Ba2CuO2Cl [R-3m] was studied in HSE06, where its static dielectric constant equals 8.4. Within r²SCAN+U, with HSE06's ε∞, Mg8Mn3O11 [R-3m] is found to have a static dielectric constant of 12.5. Within r2SCAN, ZrSn2O6 [#136] is found to have a static dielectric constant of 15.8. Within r²SCAN+U, with HSE06's ε∞, LiMnVO4 [#63] is found to have a static dielectric constant of 10.4.